Simulation summary

| Crystal | Symmetry | Method | Result |
|---|---|---|---|
| SrLaBi | #129 | r²SCAN+rVV10 | magnitude of the La quadrupole coupling constant 69.5 MHz; highest La NQR frequency 14.9 MHz; zz component of the Bi electric-field-gradient tensor in its principal axis system 3.39 ×10²¹ V/m²; EFG asymmetry parameter η at the Bi site 0.00; magnitude of the Bi quadrupole coupling constant 34.6 MHz; highest Bi NQR frequency 5.76 MHz |
| C13H12S2 | #18 | r²SCAN+rVV10 | hole effective mass along the b axis 2.2 m0; m*h,a 5.9 m0; hole effective mass along [001] 11 m0 |
| SrMgBe2H8 | #147 | r2SCAN | Bader volume averaged over Sr sites 18.2 Å³; Bader volume averaged over Mg sites 5.8 Å³; Bader volume averaged over Be sites 2.1 Å³; Bader volume averaged over H sites 11.6 Å³ |
| Sn3Se2S | #71 | r²SCAN+rVV10 | centre of gravity of the occupied S 3p states with respect to the Fermi energy -3.89 eV |
| Ca2Pd3AuIn2 | #156 | r2SCAN | reflectivity (450 nm) 47 %; reflectivity (550 nm) 56 %; reflectivity (633 nm) 70 %; reflectivity (650 nm) 71 % |
| TiNi6Zn | #123 | r2SCAN | hyperbolic window width 0.00 eV; average interband contribution to Im(ε) in the 800–2500 nm range 48 |
| Cr(O2)F4 | P-1 | r²SCAN+rVV10 shifted to the HSE06 gap | long-wavelength index of refraction 2.56; high-frequency dielectric constant 6.54; index of refraction n for 589 nm light 1.53; birefringence Δn at long wavelengths 1.993; optical birefringence at 589 nm 1.023; E_onset (direct absorption, α = 1/μm) 0.78 eV |
| NiAuGa | Cmcm | r2SCAN | Ni 3d electron count per atom (filled states) 8.9; centre of gravity of the occupied Ni 3d states with respect to the Fermi energy -1.94 eV; Au 5d electron count per atom (filled states) 9.7; centre of gravity of the occupied Au 5d states with respect to the Fermi energy -4.54 eV; Ga 4s electron count per atom (filled states) 1.2; centre of gravity of the occupied Ga 4s states with respect to the Fermi energy -7.33 eV |
| Ag4Zn5Ga2 | #10 | r2SCAN | free-carrier plasma frequency 6.08 eV; r.m.s. Fermi speed 9.93 ×10⁵ m/s; figure of merit ρ0λ 14.3 ×10⁻¹⁶ Ω m²; ωp,min 5.96 eV; largest principal value of ωp 6.27 eV; resistivity–mean free path product along the best axis 13.7 ×10⁻¹⁶ Ω m² |
| CoCr2Se4 | #12 | r2SCAN | Bader partial charge averaged over Co sites 0.85 e; Bader partial charge averaged over Cr sites 1.24 e; Bader partial charge averaged over Se sites -0.83 e |
| Mg2AuZn | Fm-3m | r2SCAN | CIE L* 96; a* value 0.00; colour coordinate b* 0.00; chroma C* 0.00 |
| Bi2CoTiO6 | #14 | r²SCAN+U | Bi 6s electron count per atom (filled states) 1.8; Bi 6s-band center vs. VBM (occupied states) -8.52 eV; Bi 6p electron count per atom (filled states) 1.2; Bi 6p-band center vs. VBM (occupied states) -4.36 eV; Co 3d electron count per atom (filled states) 7.2; Co 3d-band center vs. VBM (occupied states) -2.81 eV |
| CrRh4Ir | #65 | r2SCAN | local magnetic moment on Cr 2.45 μB; local magnetic moment on Ir -0.26 μB |
| SrMg2In3 | #194 | r2SCAN | unscreened Drude plasma energy 4.26 eV; smallest principal value of unscreened ħω_p 3.19 eV; lowest bulk plasmon energy 11.05 eV; quasi-static Q_LSPR (−ε1/ε2) at 633 nm 1.2; αs (opaque sample) 23 %; VLT (10 nm film) 22 % |
| BiVSbO6 | #15 | r²SCAN+U | mean V spin magnetic moment including the spin polarization it induces 1 μB |
| Cr2ZnC | #194 | r2SCAN | density of states at the Fermi level 0.51 per eV per atom |
| Ni4SiB | Pnma | r2SCAN | C_abs/V of a small sphere in water (400–700 nm) 16 μm²/μm³; C_abs/V of a small sphere in water (700–1350 nm) 6.6 μm²/μm³ |
| LaGdV2O8 | #119 | HSE06 | calculated band-gap energy 4.51 eV |
| Sc8Te4Se3S | #166 | r2SCAN | free-carrier plasma frequency 1.72 eV; r.m.s. Fermi speed 2.48 ×10⁵ m/s; figure of merit ρ0λ 44.2 ×10⁻¹⁶ Ω m²; ωp,min 1.11 eV; largest principal value of ωp 1.96 eV; resistivity–mean free path product along the best axis 35.2 ×10⁻¹⁶ Ω m² |
| CoIrZnAl | #216 | r2SCAN | Co 3d electron count per atom (filled states) 8.0; centre of gravity of the occupied Co 3d states with respect to the Fermi energy -1.84 eV; Ir 5d electron count per atom (filled states) 8.4; centre of gravity of the occupied Ir 5d states with respect to the Fermi energy -3.04 eV; Zn 3d electron count per atom (filled states) 9.9; centre of gravity of the occupied Zn 3d states with respect to the Fermi energy -7.36 eV |
| MnIr3 | #139 | r2SCAN | dNN(Ir–Ir) 2.69 Å; shortest Mn–Ir bond length 2.69 Å |
| NiGeTeO6 | #163 | r²SCAN+U | Bader partial charge averaged over Ni sites 1.45 e; Bader partial charge averaged over Ge sites 2.54 e; Bader partial charge averaged over Te sites 3.44 e; Bader partial charge averaged over O sites -1.24 e |
| HfZrMoZn | #99 | r2SCAN | worst-axis resistivity scaling figure of merit ρ0 × λ 13.8 ×10⁻¹⁶ Ω m² |
| Ra3MgTa2O9 | #164 | r2SCAN | ΔE(VB1–VB2) 0.00 eV |